Compound & Symmetry & System & Method & Remark & Formation energy above that of the most favorable N site, at the Pt-rich extreme where the formation energy of a native defect falls to zero [eV] \\
\hline
diplatinum silicide (Pt$_{2}$Si) & I4/mmm & N$_\text{i}$ defect & RPBE & not checked against measurements & 0.31 \\